Simulation summary

| Compound | Symmetry | System | Functional | Remark | Result | experimental value |
|---|---|---|---|---|---|---|
| ordered Rb<sub>0.2</sub>K<sub>0.8</sub>F | - | thin film exposing the (110) face, roughly 11 Å in thickness, corresponding to a {321} face of the cubic parent | SOGGA | - | calculated E<sub>g</sub> (direct) 4.285 eV | - |
| CaPt<sub>4</sub>P<sub>2</sub> | P4<sub>2</sub>/mnm | - | v2-sregTM | - | DOS within ~0.4 eV of E<sub>F</sub> 0.459 states/eV per atom | - |
| LaTiNi<sub>2</sub>Ge<sub>2</sub> | P-3m1 | - | SevenNet-l3i5 (machine-learned potential) | without LO-TO splitting | highest optical phonon frequency at Γ 220 1/cm | - |
| Ru5RhPt2 | P3m1 | (11-20) surface, 5.4 Å film | DFT (PBEsol) | - | DOS within ~0.2 eV of E<sub>F</sub> 1.480 states/eV per atom | - |
| Ta<sub>2</sub>CrB<sub>6</sub> | P6/mmm | neutral Cr-site vacancy (VCr), 36 atoms per supercell, pure elements as reference | HSE06 hybrid DFT | doubtful: it includes the strain energy of another functional's geometry | ΔE<sub>f</sub> 0.94 eV | - |
| Hf<sub>2</sub>CuGa | Fm-3m | - | HSE06 hybrid DFT | - | bulk elastic modulus 131 GPa | - |
| Pd5Ni2 | I4/mmm | - | MEAM (force field) | - | c<sub>44</sub> 78.16 GPa; Poisson's ratio (Voigt–Reuss–Hill average) 0.362; polycrystalline longitudinal sound velocity 4.886 km/s; isotropic aggregate V<sub>S</sub> 2.275 km/s; Debye temperature from elastic constants 318.7 K | - |
| Sc<sub>6</sub>SiS<sub>5</sub>(010) slab | C2/m | 5.5 Å slab | DFT (PBEsol) | - | DOS within ~0.2 eV of E<sub>F</sub> 0.384 states/eV per atom | - |
| BaMo<sub>3</sub>Te<sub>3</sub> | - | thin film exposing the (0001) face, thickness ≈ 11 Å, Sr substituted for the outermost Ba | HISS | - | vacuum work function 3.36 eV | - |
| ZrTaRu | I4mm | - | DFT (PBEsol) | - | cell volume per atom 17.3 Å^3/atom | - |
| PbTe<sub>2</sub>(001) slab | Pnnm | 4.7 Å slab | r2SCAN meta-GGA | - | γ<sub>surf</sub> 0.15 J/m^2 | - |
| Zr<sub>2</sub>InN | Cmcm | - | r2SCAN meta-GGA | - | lattice parameter a 3.263 Å; b lattice parameter 18.21 Å; unit-cell parameter c 4.640 Å; mass per unit volume 7.498 g/cm3; average nearest-neighbor distance 2.406 Å; closest atom–atom distance 2.245 Å | Zr2InN (P63/mmc): density 7.53 g/cm³ (theoretical density from lattice parameters) |